DFT results

According to r2SCAN meta-GGA, NaYF₄ in I4₁/amd, #141 has a total magnetic moment per atom of 0.0 μB per atom.
According to Boltzmann equation in PET-MAD, on a structure that the potential relaxed and DFT didn't, zircon-type TaBO₄ (temperature: 300) has a Tr(κL)/3 at 300 K (BTE, ML interatomic potential) of 40.32 W m-1 K-1, a largest eigenvalue of the κl tensor at 300 K (MLIP + BTE) of 46.41 W m-1 K-1, a lattice contribution to the thermal conductivity at 300 K, minimized over direction (Boltzmann equation, ML interatomic potential) of 37.28 W m-1 K-1, a lattice thermal conductivity anisotropy ratio κ_max/κ_min at 300 K (BTE, machine-learned potential) of 1.24, an average lattice thermal conductivity without isotope scattering at 300 K from the Boltzmann transport equation with a machine-learned interatomic potential of 40.47 W m-1 K-1 and an average phonon linewidth-to-frequency ratio at 300 K from the Boltzmann transport equation with a machine-learned interatomic potential of 0.70 %.
According to a learned potential, on a structure that the potential relaxed and DFT didn't, MgZnSe4 in R-3 has a volume after relaxation with a machine-learning interatomic potential instead of DFT of 21.15 Å3/atom, a MLFF formation energy E_form of the MLFF-optimised structure without DFT re-optimisation of -0.783 eV per atom and a MLP-predicted formation energy with respect to competing phases for a structure relaxed by the MLP only, without DFT of 48 meV per atom.
At the r2SCAN+rVV10 level, Ru2ZrSn in Fm-3m shows a bulk modulus B of 215 GPa.
According to AMSET without the carriers' screening of phonons (r2SCAN's bands fitted to HSE06's, with spin-orbit coupling), LaCo₄Sn₃Sb₉ in P1, #1 has a S (AMSET, ne = 10¹⁹ cm⁻³, T = 300 K) of -332 μV/K, a Fröhlich scattering rate for electrons in the pristine material at 300 K of 19.0 per ps, a Fröhlich scattering fraction for electrons in the impurity-free crystal at 300 K of 92 % and an electron conductivity σn at 300 K (10¹⁹ electrons/cm³, AMSET) of 274 S/cm.
At the r2SCAN meta-GGA level, La₂(SeO₃)₃ in Cc, #9 shows a theoretical band gap of 4.4 eV.
According to strained cells' stresses (r2SCAN), CuNbMoTe₄ in Pbcm, #57 (temperature: 600, bands: hse06, carriers: holes, doping: 19) has a longitudinal elastic constant cl (input to AMSET) of 111 GPa.
At the HSE06 hybrid DFT level, ordered Hg₀.₅Cd₀.₅Se in P-4m2, #115 shows a theoretical band gap of 0.6 eV.
According to r2SCAN meta-GGA, Zr₂WN₂ in I4/mmm, #139 has a total magnetic moment per atom of 0.0 μB per atom.
At the r2SCAN+rVV10 level, BaBe₂As₂ in I4/mmm, #139 shows a volume of 20 Å3/atom.
At the r2SCAN meta-GGA level, a (0001)-oriented CaScTaNbO₃N₃ surface in R3, #146 (remark: may be polar) shows a surface energy per unit area of 1.7 J/m2.
According to r2SCAN+rVV10, a (0001)-oriented KNbSe₂ surface in P6₃/mmc, #194 (remark: may be polar) has a surface energy per unit area of 1.1 J/m2.